Calculated properties

Compound, System, Theory, Remark, Zn 1s XPS binding energy shift (initial-state approximation) referenced to the mean of all Zn sites in the defect-free film [eV], Initial-state Zn 1s core-level binding energy shift relative to the same atom in the defect-free structure [eV]
amorphous InGaZnO4 cooled from the melt at 270 K/ps, "Zn atom (bonded to 4 O; 3.74 Å from the defect) at interstitial H (charge -1; as a hydroxyl; nearest metals Ga at 2.2 Å, Ga at 2.3 Å, Ga at 2.6 Å, Zn at 2.7 Å and Ga at 2.8 Å)", r2SCAN, "not checked against measurements; a learned potential made the glass; metals trap two of the electrons, and in HSE06 such forms are almost never as stable as charge +1; includes a lasting rearrangement of the glass; without the cell's charged background, about 0.2 eV higher per unit of positive charge; with the core hole its sign may differ", -0.38, 0.20